Calculated properties

formula  space group  case  experiment  theory  remark  result
Zr2VSSe5  P3m1  -  -  TM  -  magnetization M 0.12 μ_B/atom
8H-SiC  P63mc  +1.8% shear strain between [11-20] and [1-100]  unstrained SiC (phase not stated): refractive index 2.64 (at 632 nm)  CAM-B3LYP  -  strong-absorption onset (α = 10 μm⁻¹) 8.637 eV; optical reflectance for 589 nm light 14.20 %; n at 589 nm 2.210; k (589 nm) 0.000; n at 193 nm 2.522; k (193 nm) 0.000
InGa4AlN6  P3  under uniaxial strain of -0.5% in the [0001] direction  -  r2SCAN+D3(BJ)  -  theoretical direct band gap 2.284 eV
PrAgAl3  I4mm  -0.75% biaxial strain in the (100) plane  -  HSE06 hybrid DFT  -  volume per atom 20.4 Å³/atom
BeZn6Se7  R3m  -  -  r2SCAN meta-GGA  -  bulk modulus 67 GPa
Ba6MoWO12  R-3  ε_biax = +2% in the (10-10) plane  -  DD-PBE0  -  theoretical direct band gap 4.603 eV
Sn3GeO8  C222  -  -  HSE06+BSE  -  589 nm refractive index with excitonic contributions included 1.998
PdNiSi  P4/nmm  same cell size and shape as PdNiGe  -  HSE06 hybrid DFT  -  theoretical bandgap energy 0.00 eV
PtV2Se6  C2/m  spin-unpolarized  -  OFR2  -  DOS within ~0.4 eV of EF 0.606 states/eV per atom
Sc4PtPd2Zn  R-3m  -  -  DFT (PBEsol)  -  DOS within ~0.2 eV of EF 0.766 states/eV per atom; G_Hill 34.31 GPa; Hill Young's modulus EH 93.83 GPa; stiffness matrix element C11 175.4 GPa; stiffness matrix element C12 94.51 GPa; stiffness matrix element C13 84.44 GPa
TiSn3S8  R-3m  ε_biax = +2% in the (11-20) plane  -  DFT (PBEsol)  -  E_strain 4.389 meV atom⁻¹; average in-plane normal stress (+ tensile, − compressive) 1.760 GPa
ZrMoSi4C6  Pmm2  -  -  HSE06 hybrid DFT  doubtful: it includes the strain energy of another functional's geometry  E_form -0.02 eV per atom